First-principles data

Mg-Ru-In compound MgRuIn2 (Cmcm, #63), (010) surface plane, 10.5 Å thin film; r2SCAN+rVV10; mean density of states in a window of roughly ±0.2 eV centred on EF: 0.356 states/eV per atom